Calculated properties

Formula & Symmetry & Method & Remark & Result \\
\hline
Tl₂WO₆ & C2/c, monoclinic & r²SCAN & no self-trapped carrier was found & self-trapping energy of the electron polaron 0.00 eV \\
Ba₂U₂O₇ & Fd3̄m, cubic & r²SCAN & - & maximum local moment m_max 0.91 μ_B; saturation magnetic polarisation J_s 0.00 T; energy by which FM order is favored over the best competing order -6 meV per magnetic atom \\